Computed values

With optB88-vdW//r2SCAN+rVV10, we obtain for bis(cyclopentadienyl)dimethylhafnium adsorbed on a full inhibitor layer of pyridine (bound by pyridine → C5H4N* + ½ H2; 4.7 per nm²) on clean (110) surface of tungsten (1.48 nm² supercell) (remark: not checked against measurements) an adsorption energy of the intact molecule, negative when bound of -0.82 eV.